Calculated properties

According to r2SCAN on HSE06 geometries, a pair made of a Mg atom occupying a Ga lattice site and a Zn atom occupying a Ga lattice site (Mg_Ga–Zn_Ga) in GaN (charge 0, spin 1, about Cs symmetry, nucleus: N with 2 Ga at 1.92 Å, 1 Zn at 2.08 Å and 1 Mg at 2.09 Å, with the most spin) (remark: probably depends on the cell's size; in a test radical the isotropic part was over 25% off the all-electron value) has an isotropic ¹⁴N hyperfine coupling a of 15.3 MHz and an axial ¹⁴N hyperfine coupling b (A∥ = a + 2b) of 11.0 MHz. At the HSE06 level, a pair made of a Ca atom occupying an Al lattice site and a Ca atom occupying an Al lattice site (Ca_Al–Ca_Al) in AlN (charge +1, spin 3/2, about C1 symmetry, nucleus: N with 3 Al at 1.90 to 1.94 Å and 1 Ca at 2.22 Å, 3.82 Å from the atom with the most spin) (remark: the ground state is unsure) shows an isotropic ¹⁴N hyperfine coupling a of 7.69 MHz, an axial ¹⁴N hyperfine coupling b (A∥ = a + 2b) of 11.9 MHz, a quadrupole coupling eQVzz/h of ¹⁴N of 5.20 MHz, a field-gradient asymmetry η of 0.02, a net spin on the atom (in its Voronoi cell) of 0.755 electrons and a net s spin on the atom (in its PAW sphere) of 0.018 electrons. According to r2SCAN on HSE06 geometries, N on O's site next to Zr on Al's site in α-Al2O3 (R-3c) (charge -1, spin 1/2, about C1 symmetry, nucleus: N with 3 Al at 1.83 to 1.92 Å and 1 Zr at 2.06 Å, part of the defect, 2.06 Å from the atom with the most spin) (remark: in a test radical the isotropic part was over 25% off the all-electron value) has an isotropic ¹⁴N hyperfine coupling a of -1.60 MHz and an axial ¹⁴N hyperfine coupling b (A∥ = a + 2b) of 0.24 MHz. According to HSE06, Cu on B's site in BN (F-43m) (charge 0, spin 1, about C2v symmetry, nucleus: N with 4 B at 1.55 to 1.57 Å, 3.98 Å from the atom with the most spin, mean of 2 alike) has an isotropic ¹⁴N hyperfine coupling a of 2.49 MHz, an axial ¹⁴N hyperfine coupling b (A∥ = a + 2b) of 0.85 MHz, a quadrupole coupling eQVzz/h of ¹⁴N of -0.13 MHz, a field-gradient asymmetry η of 0.89, a net spin on the atom (in its Voronoi cell) of 0.025 electrons and a net s spin on the atom (in its PAW sphere) of 0.002 electrons. At the PBEsol on HSE06 geometries level, a pair made of a Mg atom occupying a Si lattice site and a P atom occupying a Si lattice site (Mg_Si–P_Si) in β-N4Si3 (charge +1, spin 1, about C1 symmetry, nucleus: N with 2 Si at 1.72 to 1.74 Å and 1 Mg at 1.98 Å, 3.17 Å from the atom with the most spin) shows an isotropic ¹⁴N hyperfine coupling a of 3.58 MHz, an axial ¹⁴N hyperfine coupling b (A∥ = a + 2b) of 8.14 MHz, a quadrupole coupling eQVzz/h of ¹⁴N of 1.73 MHz and a net spin on the atom (in its Voronoi cell) of 0.364 electrons. At the DD-PBE0 on HSE06 geometries level, a Co atom occupying a Si lattice site (Co_Si) in N2OSi2 (Cmc2_1) (charge 0, spin 5/2, about C1 symmetry, nucleus: N with 2 Si at 1.72 Å and 1 Co at 1.81 Å, 1.81 Å from the atom with the most spin) shows an isotropic ¹⁴N hyperfine coupling a of 8.91 MHz, an axial ¹⁴N hyperfine coupling b (A∥ = a + 2b) of -2.23 MHz, a quadrupole coupling eQVzz/h of ¹⁴N of -0.31 MHz and a net spin on the atom (in its Voronoi cell) of 0.455 electrons.